DFT results

- Mn<sub>3</sub>Fe<sub>2</sub>Si<sub>3</sub> (space group #193): DFT-r2SCAN nearest-neighbour Fe–Fe distance 2.35 Å, NN Fe–Si separation 2.41 Å, NN Mn–Si separation 2.42 Å
- CaMgAl (space group #38): DFT-r2SCAN nearest-neighbour Al–Al distance 2.84 Å, NN Mg–Al separation 2.89 Å, NN Ca–Al separation 3.35 Å, nearest-neighbour Ca–Ca distance 3.37 Å
- Sr<sub>6</sub>CuZn<sub>5</sub> (space group #65): DFT-r2SCAN NN Sr–Zn separation 3.29 Å, NN Sr–Cu separation 3.31 Å
- V10Ge6B (space group P-31m): DFT-r2SCAN NN V–B separation 2.14 Å, nearest-neighbour V–V distance 2.46 Å, NN V–Ge separation 2.50 Å
- Ru<sub>6</sub>Ga<sub>5</sub>Sb (space group #71): DFT-r2SCAN NN Ru–Ga separation 2.57 Å, NN Ru–Sb separation 2.64 Å
- Na<sub>2</sub>MoTe<sub>4</sub>O<sub>12</sub> (space group #15): DFT-r2SCAN NN Mo–O separation 1.74 Å, NN Te–O separation 1.84 Å, NN Na–O separation 2.34 Å
- Rh<sub>2</sub>SiSb (space group #11): DFT-r2SCAN NN Rh–Si separation 2.38 Å, NN Rh–Sb separation 2.63 Å
- gallium vanadate (space group #82): DFT-r2SCAN NN V–O separation 1.70 Å, NN Ga–O separation 1.82 Å
- VSeBr (space group #12): r2SCAN+rVV10 NN V–Se separation 2.41 Å, NN V–Br separation 2.65 Å
- LaAcRh<sub>4</sub> (space group #216): DFT-r2SCAN nearest-neighbour Rh–Rh distance 2.72 Å, NN Ac–Rh separation 3.20 Å, NN La–Rh separation 3.20 Å
- MnIrSe<sub>4</sub> (space group #10): r2SCAN+rVV10 NN Ir–Se separation 2.48 Å, NN Mn–Se separation 2.48 Å
- LuPd<sub>5</sub>As (space group #123): DFT-r2SCAN NN Pd–As separation 2.51 Å, NN Lu–Pd separation 2.86 Å
- Ti<sub>4</sub>NiAu (space group #123): DFT-r2SCAN NN Ti–Ni separation 2.61 Å, nearest-neighbour Ti–Ti distance 2.80 Å, NN Ti–Au separation 2.85 Å
- LuScIn (space group #194): DFT-r2SCAN NN Sc–In separation 2.95 Å, nearest-neighbour Lu–Lu distance 3.25 Å
- Y2FeGa8 (space group P4/mmm): DFT-r2SCAN NN Fe–Ga separation 2.48 Å, nearest-neighbour Ga–Ga distance 2.60 Å, NN Y–Ga separation 2.99 Å
- Ca<sub>2</sub>Pt<sub>3</sub>ZnGa<sub>4</sub> (space group #115): DFT-r2SCAN NN Pt–Ga separation 2.49 Å, NN Zn–Ga separation 2.54 Å, NN Ca–Pt separation 3.20 Å
- Zr4CuInC2 (space group P-6m2): DFT-r2SCAN NN Zr–C separation 2.29 Å, NN Zr–Cu separation 2.79 Å, NN Zr–In separation 3.17 Å
- SrPt<sub>2</sub>InSn (space group #129): DFT-r2SCAN NN Pt–Sn separation 2.63 Å, NN Pt–In separation 2.74 Å, NN Sr–Pt separation 3.50 Å
- Ra<sub>3</sub>CdNb<sub>2</sub>O<sub>9</sub> (space group #164): DFT-r2SCAN NN Nb–O separation 1.92 Å, NN Cd–O separation 2.29 Å, NN Ra–O separation 2.95 Å
- CaY<sub>2</sub>As<sub>2</sub> (space group #127): DFT-r2SCAN NN Y–As separation 2.93 Å, NN Ca–As separation 2.98 Å
- Rb<sub>4</sub>MnBr<sub>6</sub> (space group #167): r2SCAN+U+rVV10 NN Mn–Br separation 2.74 Å, NN Rb–Br separation 3.33 Å
- Y<sub>4</sub>RuCu<sub>2</sub>Zn (space group #166): DFT-r2SCAN NN Y–Ru separation 2.89 Å, NN Y–Cu separation 2.96 Å, NN Y–Zn separation 3.05 Å
- Au<sub>2</sub>Sb (space group #12): DFT-r2SCAN NN Au–Sb separation 2.72 Å
- K<sub>3</sub>Ce<sub>2</sub>ZrS<sub>6</sub> (space group #12): r2SCAN+rVV10 NN Zr–S separation 2.66 Å, NN Ce–S separation 2.85 Å, NN K–S separation 3.12 Å